Formula & Space group & System & Theory & Defect formation energy ΔH$_{D}$,q (q = +1, E$_{F}$ = E$_{V}$) [eV] & Defect formation energy ΔH$_{D}$,q (q = 0, E$_{F}$ = E$_{V}$) [eV] \\
\hline
GaInZn$_{3}$O$_{6}$ & R3m & point defect Sn$_\text{In}$, in the growth limit that most favours this defect & r²SCAN with HSE06 band edges & -2.69 & 0.08 \\